{"compound": "CdBeSSe", "space_group": "P-4m2", "method": "hybrid DFT (HSE06)", "calculated smallest direct gap [eV]": 2.691}
{"compound": "CaMgGe", "space_group": "Pnma", "system": "using the CaMgSi cell parameters", "method": "hybrid DFT (HSE06)", "calculated smallest direct gap [eV]": 0.376}